Simulation summary

interstitial hydrogen near the SiO2-on-Si0.5Ge0.5(001) interface, Si0.5Ge0.5 strained to Si, 8.4 Å into the Si0.5Ge0.5 from interface 1, bonded to 1 Ge + 1 Si at charge +1, bonded to 1 Si at charge -1, Fermi level at the VBM of Si0.5Ge0.5, against H2 molecules by HSE06 (remark: one site in one model; not checked against measurements) → formation energy (charge +1) 1.33 eV, formation energy (charge 0) 1.85 eV, formation energy (charge -1) 1.80 eV
electron-impact fragmentation of GeF2(OH)2 gas into the positive ion GeF2(OH)⁺ and the negative ion OH⁻ by CCSD(T)//ωB97X-D3(BJ) (remark: not checked against measurements) → thermochemical threshold energy at 0 K 11.95 eV